Task: estimate the DFT (r2SCAN) result for ZnHfN2 [Pna21, No. 33].
Answer: calculated smallest direct gap 3.49 eV